TiPtAg2 [P21/m, #11] by r2SCAN+rVV10 → DOS within ~0.2 eV of EF 0.490 states/eV per atom
CoNiFe6 [Cmmm], +2.25% shear strain between [010] and [100] by PBEsol → DOS within ~0.2 eV of EF 1.002 states/eV per atom, electron spin polarization in an energy window around EF -5.58 %, largest local spin magnetic moment μ_spin 2.443 μB, E_strained − E_unstrained 2.329 meV per atom, τ 3.102 GPa
Au2NiIn [I4/mmm, #139] by MS1 → DOS within ~0.2 eV of EF 0.475 states/eV per atom, mean Fermi velocity ⟨vF⟩ 7.806 10⁵ m/s
Mo8Pd [I4/mmm, #139] by optB88-vdW → DOS within ~0.2 eV of EF 0.975 states/eV per atom
Mg2Cu [P-3m1, #164] by r2SCAN → DOS within ~0.2 eV of EF 0.336 states/eV per atom
Mo2TiS2Se4 [P-3m1], on the lattice of Hf2TiS2Se4 by LDA → DOS within ~0.2 eV of EF 0.583 states/eV per atom
Zn3Al4Ga [R-3m, #166], [1-100]–[11-20] shear strain: +2.4% by HSE06 → DOS within ~0.2 eV of EF 0.269 states/eV per atom
WMoIr2Co4 [Amm2] by PBEsol → DOS within ~0.2 eV of EF 0.791 states/eV per atom, electron spin polarization in an energy window around EF 6.25 %, largest local spin magnetic moment μ_spin 0.489 μB
MgIrNiGa [F-43m, #216] by vdW-DF-C09 → DOS within ~0.2 eV of EF 0.445 states/eV per atom, mean Fermi velocity ⟨vF⟩ 5.042 10⁵ m/s, GH 50.01 GPa, Hill Young's modulus EH 136.8 GPa, stiffness matrix element C11 189.5 GPa, stiffness matrix element C12 162.8 GPa
Na2NiCuAs2 [P-6m2, #187] by r2SCAN → DOS within ~0.2 eV of EF 0.599 states/eV per atom
LaAu2Li2 [I4/mmm], +1.6% biaxial strain in the (001) plane by AM05 → DOS within ~0.2 eV of EF 0.465 states/eV per atom, E_strained − E_unstrained 3.072 meV per atom, average in-plane stress (tensile positive) 1.528 GPa
LaYAgAl [P4mm] by LDA → DOS within ~0.2 eV of EF 0.789 states/eV per atom, mean Fermi velocity ⟨vF⟩ 2.904 10⁵ m/s
CaIr2Al7 [I4/mmm, #139] by optB88-vdW → DOS within ~0.2 eV of EF 0.494 states/eV per atom
TiVCr2N4 [Pmmm], at 2 GPa by PBEsol (remark: doubtful) → DOS within ~0.2 eV of EF 0.492 states/eV per atom, electron spin polarization in an energy window around EF -13.05 %, largest local spin magnetic moment μ_spin 2.208 μB
MnPdN2 [I-42d, #122], under uniaxial strain of -3.6% in the [100] direction by v2-sregTM → DOS within ~0.2 eV of EF 0.746 states/eV per atom
Ta2Nb5 [C2/m, #12] by r2SCAN → DOS within ~0.2 eV of EF 1.350 states/eV per atom
YAgGa [C2/m, #12] by HSE06 → DOS within ~0.2 eV of EF 0.392 states/eV per atom, GH 43.89 GPa, Hill Young's modulus EH 111.0 GPa, Hill-averaged Poisson ratio 0.265, polycrystalline longitudinal sound velocity 4.448 km/s, transverse wave speed cT in a polycrystalline solid 2.515 km/s
CoFe [Cmme, #67], [010]–[100] shear strain: +3.38% by r2SCAN → DOS within ~0.2 eV of EF 0.687 states/eV per atom, mean Fermi velocity ⟨vF⟩ 4.020 10⁵ m/s, electron spin polarization in an energy window around EF -62.49 %, largest local spin magnetic moment μ_spin 2.685 μB [observed: unstrained CoFe (Pm-3m): ordered moment 2.9 μB (for Fe, ordered alloy, neutron diffraction and magnetometer)]
Ru7Co [P-6m2, #187] by LDA → DOS within ~0.2 eV of EF 0.911 states/eV per atom, electron spin polarization in an energy window around EF -0.34 %, largest local spin magnetic moment μ_spin 0.969 μB
CaCoC [P4/nmm, #129] by HSE06 → DOS within ~0.2 eV of EF 0.236 states/eV per atom
CuHf2Sb3 [P-4m2] by rev-vdW-DF2 (remark: doubtful: the k-mesh, or the interpolation on it, may be too coarse) → DOS within ~0.2 eV of EF 0.520 states/eV per atom
TiTa4Hf5 [P4/mmm, #123] by LDA → DOS within ~0.2 eV of EF 1.761 states/eV per atom
SrPd3Ge [Imma, #74] by r2SCAN → DOS within ~0.2 eV of EF 0.399 states/eV per atom, GH 31.71 GPa, Hill Young's modulus EH 84.72 GPa, Hill-averaged Poisson ratio 0.336, polycrystalline longitudinal sound velocity 4.095 km/s, transverse wave speed cT in a polycrystalline solid 2.035 km/s
V4N [Pm-3m, #221], cell parameters taken from Mn4N by MS-PBEl → DOS within ~0.2 eV of EF 1.048 states/eV per atom
W2Mo2CrN5 [P3m1, #156], under uniaxial strain of -0.75% in the [0001] direction by TPSS → DOS within ~0.2 eV of EF 0.669 states/eV per atom
ZrCo2Sb2 [P-3m1, #164], at 6 GPa by WC → DOS within ~0.2 eV of EF 0.749 states/eV per atom
3R-TaS2 [R3m] by vdW-DF-C09 → DOS within ~0.2 eV of EF 0.784 states/eV per atom, mean Fermi velocity ⟨vF⟩ 2.605 10⁵ m/s
Ta5Mo [P-3m1] by LDA → DOS within ~0.2 eV of EF 1.147 states/eV per atom
Cu2Ni3Sn2 [C2/m, #12] by vdW-DF2 → DOS within ~0.2 eV of EF 0.632 states/eV per atom
La2SnO2 [I4/mmm] by r2SCAN → DOS within ~0.2 eV of EF 0.354 states/eV per atom
AsTe2 [P-3m1, #164] by AM05 (remark: doubtful: the k-mesh, or the interpolation on it, may be too coarse) → DOS within ~0.2 eV of EF 0.663 states/eV per atom, mean Fermi velocity ⟨vF⟩ 9.380 10⁵ m/s
Zr3Pd2PtIn3 [P-62m, #189] by HSE06 → DOS within ~0.2 eV of EF 0.275 states/eV per atom